DFT results

We ran GGA-PBEsol on amorphous solid Ni₂Si (melt-quenched, begun with parallel moments) (remark: a learned potential made the glass) and found that its dens. is 7.35 g/cc and its volume change from the Pnma crystal with as many atoms (uncertain by 0.5 points or more) is 3.5 %. We ran r2SCAN+rVV10 on a shorted capacitor of wurtzite Al0.86B0.14N (0001) between WSi2(110) electrodes (8 cation planes thick, ordered alloy with zigzag chains of the rarer cation, tetragonal WSi2 strained to fit the film, single domain, at the interface that the polarization points away from) (remark: not checked against measurements; an interface reacted) and found that its interfacial separation (outermost film cations to first electrode plane) is 2.73 Å, its intralayer buckling of the electrode's 1st layer is 0.67 Å, its Bader charge per unit area of the electrode half nearer the interface is 5.10 e/nm², its mean QTAIM charge of the outermost N atoms in the film is -2.24 e and its maximum protrusion of film nitrogen beyond the film's outermost cations is 1.10 Å. We ran r²SCAN on an O atom (bonded to 1 In and 2 Ga; to 2 In and 2 Ga without the defect; 2.09 Å from the defect) at interstitial H (charge -1; as a hydroxyl; nearest metals Ga at 2.5 Å, In at 2.6 Å, In at 2.7 Å, Ga at 2.8 Å and In at 3.5 Å) in amorphous indium-gallium oxide (2:1 In:Ga) (remark: such values missed their lab check; a learned potential made the glass; it may ionize in a larger cell; metals trap two of the electrons, and in HSE06 such forms are almost never as stable as charge +1) and found that its C_Q (e²qQ/h) of ¹⁷O is -4.25 MHz and its EFG asymmetry parameter η is 0.61. We ran DD-PBE0 on HSE06 geometries on Cr on Si's site in Si2N2O (Cmc21) (charge -1, spin 3/2, about C1 symmetry, nucleus: Cr with 1 O at 1.84 Å and 3 N at 1.91 to 1.92 Å, part of the defect and with the most spin) (remark: not checked against measurements) and found that its ⁵³Cr quadrupolar coupling constant C_Q is 33.2 MHz.